DFT results

According to optB88-vdW//rev-vdW-DF2, CH3CH2I(ads) → CH3CHI(ads) + H(ads) on Mo(110) at a CH2CHCH2 precoverage of 2.7 nm⁻² (lateral cell area: 1.12 nm²) (remark: the same calculation in rev-vdW-DF2 missed its lab check on clean surfaces' barriers; the barrier may be too high, as the path starts above the reactants' lowest state; the clean surface's value is doubtful; a reactant or product has no intact minimum; further bonds break past the saddle) has an energy of the transition state less that on the clean surface, both relative to the gas of 0.75 eV.

At the optB88-vdW//rev-vdW-DF2 level, the reaction Ru(Me-amd)2(CO)2* → Ru(Me-amd)2(CO)* + CO* on Al-terminated RuAl(100) precovered with 22.3 Ru per nm² (1.61 nm² cell, Me-amd: N,N'-dimethylacetamidinate) (remark: the same calculation in rev-vdW-DF2 missed its lab check on clean surfaces' barriers; the program warned about an electronic state; the search may have missed a lower arrangement of the layer; it binds differently on the clean surface) shows an energy of the transition state less that on the clean surface, both relative to the gas of -4.81 eV.

At the optB88-vdW//rev-vdW-DF2 level, the reaction CH3OH* → CH3* + OH* on Ru(0001) precovered with 5.9 C2H5 per nm² (1.02 nm² cell) (remark: the same calculation in rev-vdW-DF2 missed its lab check on clean surfaces' barriers; the program warned about an electronic state; a lower path, on which other bonds change too, may exist; it binds differently on the clean surface) shows an energy of the transition state less that on the clean surface, both relative to the gas of 0.86 eV.

According to r2SCAN+rVV10//rev-vdW-DF2, the reaction H2* → 2 H* on Al/Rh-terminated RhAl(110) precovered with 15.8 Al per nm² (lateral cell area: 1.01 nm²) (remark: the same calculation in rev-vdW-DF2 missed its lab check on clean surfaces' barriers; the surface itself rearranges; it binds differently on the clean surface) has an energy of the transition state less that on the clean surface, both relative to the gas of 1.62 eV.

At the rev-vdW-DF2 level, the formation of SiCl* and Cl* from SiCl2* on the Co/Si-terminated CoSi(100) slab with O preadsorbed at an areal density of 10.2 nm⁻² (lateral cell area: 1.17 nm²) (remark: this method missed its lab check on clean surfaces' barriers; the saddle has no imaginary mode on a rigid slab; the surface itself rearranges; counts from the reactant's rearranged layer; may include a further rebuilding of the surface) shows an energy of the transition state less that on the clean surface, both relative to the gas of -0.12 eV.

According to r2SCAN+rVV10//rev-vdW-DF2, Ni(CO)4* → Ni(CO)3* + CO* on the (110) face of NiAl, Al/Ni-terminated, with 4.3 CO nm⁻² preadsorbed (lateral cell area: 0.94 nm²) (remark: the same calculation in rev-vdW-DF2 missed its lab check on clean surfaces' barriers; the clean surface was searched harder than the layer; the clean surface's value is doubtful) has an energy of the transition state less that on the clean surface, both relative to the gas of 0.28 eV.

According to RPBE//rev-vdW-DF2, the reaction (CH3)2NNH2* → CH3N(CH2)NH2* + H* on Rh(111) precovered with 1.3 hfac per nm² (1.57 nm² cell, hfac: hexafluoroacetylacetonate) (remark: the clean surface's cell may differ in width) has an energy of the transition state less that on the clean surface, both relative to the gas of -0.33 eV.

At the optB88-vdW//rev-vdW-DF2 level, TaI5* → TaI4* + I* on H-precovered, Al-terminated Al3Ta(110) (17.2 H/nm²) (lateral cell area: 1.4 nm²) (remark: the same calculation in rev-vdW-DF2 missed its lab check on clean surfaces' barriers; the surface itself rearranges; the search may have missed a lower arrangement of the layer; may include a further rebuilding of the surface; it binds differently on the clean surface) shows an energy of the transition state less that on the clean surface, both relative to the gas of 0.50 eV.

According to RPBE//rev-vdW-DF2, the reaction SiCl* → Cl* + Si* on Ni-terminated δ-Ni2Si(100) (axes b < a < c) precovered with 3.8 SiCl per nm² (lateral cell area: 1.05 nm²) (remark: the clean surface's value is doubtful) has an energy of the transition state less that on the clean surface, both relative to the gas of 0.44 eV.

According to RPBE//rev-vdW-DF2, the reaction Ir(CH2CHCHCH2)(Cp)* → Ir(Cp)* + CH2CHCHCH2* on Ir(211) precovered with 7.7 NH per nm² (lateral cell area: 1.82 nm²) (remark: the barrier may be too high, as the path starts above the reactants' lowest state) has an energy of the transition state less that on the clean surface, both relative to the gas of 2.74 eV.

According to optB88-vdW//rev-vdW-DF2, the reaction SiH2I2* → SiH2I* + I* on Si-terminated NiSi2(111) precovered with 6.1 I per nm² (1.15 nm² cell) (remark: the same calculation in rev-vdW-DF2 missed its lab check on clean surfaces' barriers; it binds differently on the clean surface) has an energy of the transition state less that on the clean surface, both relative to the gas of 0.59 eV.

At the r2SCAN+rVV10//rev-vdW-DF2 level, the surface step SiH4* + Cl* → SiH3* + HCl* on the Si-terminated CoSi2(111) surface carrying 9.9 preadsorbed Cl per nm² (lateral cell area: 1.12 nm²) (remark: the same calculation in rev-vdW-DF2 missed its lab check on clean surfaces' barriers; the layer has a lower arrangement that the search missed; the barrier may be too high, as the path starts above the reactants' lowest state; the surface itself rearranges; the layer rearranges into a higher form than its reference, and a lower one may exist; may include a further rebuilding of the surface; the clean surface's value is doubtful) shows an energy of the transition state less that on the clean surface, both relative to the gas of 3.87 eV.

According to RPBE//rev-vdW-DF2, the reaction Si2H6* → SiH3SiH2* + H* on Si-terminated Mo3Si(110) precovered with 17.7 F per nm² (1.35 nm² cell) (remark: the surface itself rearranges; the layer rearranges into a higher form than its reference, and a lower one may exist; it binds differently on the clean surface) has an energy of the transition state less that on the clean surface, both relative to the gas of 4.10 eV.

At the rev-vdW-DF2 level, the elementary step SiHCl3* → SiCl3* + H* on the Si termination of tetragonal MoSi2(112) at 6.5 nm⁻² Br precoverage (lateral cell area: 1.24 nm²) (remark: this method missed its lab check on clean surfaces' barriers; the layer has a lower arrangement that the search missed; the surface itself rearranges; counts from the reactant's rearranged layer; the top may be too high, as its layer is in a higher form than the reactant's; it binds differently on the clean surface) shows an energy of the transition state less that on the clean surface, both relative to the gas of 1.17 eV.

According to r2SCAN+rVV10//rev-vdW-DF2, the reaction Si2Cl6* → SiCl2SiCl3* + Cl* on Si-terminated IrSi(011) (axes b < a < c) precovered with 10.2 P per nm² (1.57 nm² cell) (remark: the same calculation in rev-vdW-DF2 missed its lab check on clean surfaces' barriers; the saddle has no imaginary mode on a rigid slab; DFT didn't follow the whole path; it binds differently on the clean surface) has an energy of the transition state less that on the clean surface, both relative to the gas of 0.04 eV.

At the RPBE//rev-vdW-DF2 level, the reaction Ti(N(CH3)2)2Cl2* → Ti(N(CH3)2)2Cl* + Cl* on Al-terminated γ-TiAl(110) precovered with 3.7 N(CH3)2 per nm² (lateral cell area: 1.37 nm²) (remark: may include the slab's own magnetism; the program warned about an electronic state; the layer rearranges into a higher form than its reference, and a lower one may exist; it binds differently on the clean surface) shows an energy of the transition state less that on the clean surface, both relative to the gas of 3.74 eV.

According to r2SCAN+rVV10//rev-vdW-DF2, the reaction Cu(P(CH3)3)(Cp)* → Cu(Cp)* + P(CH3)3* on Al-terminated θ-CuAl2(001) precovered with 6.0 C2H5 per nm² (lateral cell area: 1.83 nm²) (remark: the same calculation in rev-vdW-DF2 missed its lab check on clean surfaces' barriers; the surface itself rearranges; the layer rearranges into a higher form than its reference, and a lower one may exist; the search may have missed a lower arrangement of the layer; getting through the layer probably has a higher barrier; it binds differently on the clean surface) has an energy of the transition state less that on the clean surface, both relative to the gas of 2.45 eV.

According to r2SCAN+rVV10//rev-vdW-DF2, the reaction SiH2Cl2* → SiH2Cl* + Cl* on Si-terminated TaSi2(10-12) precovered with 6.5 I per nm² (1.53 nm² cell) (remark: the same calculation in rev-vdW-DF2 missed its lab check on clean surfaces' barriers; the layer rearranges into a higher form than its reference, and a lower one may exist; the search may have missed a lower arrangement of the layer; it binds differently on the clean surface) has an energy of the transition state less that on the clean surface, both relative to the gas of 2.51 eV.

At the rev-vdW-DF2 level, the reaction H2* → 2 H* on Al/Sc-terminated Al3Sc(111) precovered with 6.0 I per nm² (lateral cell area: 1.16 nm²) (remark: this method missed its lab check on clean surfaces' barriers; it binds differently on the clean surface) shows an energy of the transition state less that on the clean surface, both relative to the gas of 0.19 eV.

At the r2SCAN+rVV10//rev-vdW-DF2 level, the reaction SiH3CH3* → CH3* + SiH3* on Ni/Si-terminated NiSi(111) precovered with 1.9 (Cp) per nm² (lateral cell area: 1.54 nm²) (remark: the same calculation in rev-vdW-DF2 missed its lab check on clean surfaces' barriers; the clean surface was searched harder than the layer; only an estimate, as no saddle converged; the clean surface's cell may differ in width; it binds differently on the clean surface) shows an energy of the transition state less that on the clean surface, both relative to the gas of -0.40 eV.

At the optB88-vdW//rev-vdW-DF2 level, N2* dissociation to 2 N* on NbSi2(10-12) (Si-terminated, 15.6 Si/nm² precoverage) (lateral cell area: 1.53 nm²) (remark: the same calculation in rev-vdW-DF2 missed its lab check on clean surfaces' barriers; the layer has a lower arrangement that the search missed; the barrier may be far too high, as the path may not begin at the reactant's lowest pose; the layer is metastable; it binds differently on the clean surface) shows an energy of the transition state less that on the clean surface, both relative to the gas of 0.57 eV.

According to r2SCAN+rVV10//rev-vdW-DF2, SiH2Cl2* → SiH2Cl* + Cl* on Ru/Si-terminated CsCl-type RuSi(110) with 14.4 Si/nm² preadsorbed (lateral cell area: 0.97 nm²) (remark: the same calculation in rev-vdW-DF2 missed its lab check on clean surfaces' barriers; it binds differently on the clean surface) has an energy of the transition state less that on the clean surface, both relative to the gas of 1.50 eV.

According to r2SCAN+rVV10//rev-vdW-DF2, Al(CH3)3* → Al(CH3)2* + CH3* on the (110) face of CoAl, Al/Co-terminated, with 6.6 CH3 nm⁻² preadsorbed (lateral cell area: 0.91 nm²) (remark: the same calculation in rev-vdW-DF2 missed its lab check on clean surfaces' barriers; the layer rearranges into a higher form than its reference, and a lower one may exist; only an estimate, as no saddle converged; the slab's lower magnetic state isn't used; it binds differently on the clean surface; DFT didn't follow the whole path; the clean surface's value is doubtful) has an energy of the transition state less that on the clean surface, both relative to the gas of 2.52 eV.

At the r2SCAN+rVV10//rev-vdW-DF2 level, the reaction Ti(CH3)2Cp2* → Ti(cyclo[CCHCHCHCH])(CH3)2(Cp)* + H* on Si-terminated C54-TiSi2(111) precovered with 5.5 I per nm² (lateral cell area: 1.82 nm²) (remark: the same calculation in rev-vdW-DF2 missed its lab check on clean surfaces' barriers; the surface itself rearranges; the layer rearranges into a higher form than its reference, and a lower one may exist; the clean surface was searched harder than the layer) shows an energy of the transition state less that on the clean surface, both relative to the gas of 0.37 eV.